When Hf5Cu [#123] is calculated with MACE-MPA-0 (machine-learned potential), the formation enthalpy is -0.04 eV per atom. When Ba3SiSe3SO [#8] is calculated with DFT (LDA), the formation enthalpy is -2.02 eV per atom. When In7NAs6 [#160] is calculated with PET-OMat-S (machine-learned potential), the formation enthalpy is -0.10 eV per atom. We ran PBEsol+D3(BJ) on Cd8SeTe7 [P-4m2] and found that its formation enthalpy is -0.28 eV per atom. When ZrNbW2N4 [#25] is calculated with DFT (PBEsol), the formation enthalpy is -0.94 eV per atom. We ran rVV10 on Hf2H4SeS3 [#8] and found that its formation enthalpy is -0.94 eV per atom. When BaIr2Ni [#160] is calculated with WC (remark: doubtful: it includes the strain energy of another functional's geometry), the formation enthalpy is -0.08 eV per atom. We ran optPBE-vdW on YInGaAlSb4 [#6] and found that its formation enthalpy is -0.22 eV per atom. When LiTaRuSi [F-43m] is calculated with DFT (r2SCAN), the formation enthalpy is -0.55 eV per atom. We ran DFT (r2SCAN) on MgAsSe2Br [C2/m] and found that its formation enthalpy is -0.88 eV per atom. When La2Pt2IBr [#12] is calculated with r²SCAN+D3(BJ)-ATM, the formation enthalpy is -1.68 eV per atom. We ran DFT (PBEsol) on NaSr2LaSe4 [#10] and found that its formation enthalpy is -1.88 eV per atom. We ran optB88-vdW on Nb3Ru4Cu [#139] and found that its formation enthalpy is -0.20 eV per atom. We ran DFT (r2SCAN) on W3Ir [#223] and found that its formation enthalpy is -0.01 eV per atom. When VW2S4 [#12] is calculated with RPA@PBEsol (remark: doubtful: it includes the strain energy of another functional's geometry), the formation enthalpy is -0.76 eV per atom. We ran hybrid DFT (HSE06) on TaNbSb2 [Pmm2] and found that its formation enthalpy is -0.19 eV per atom.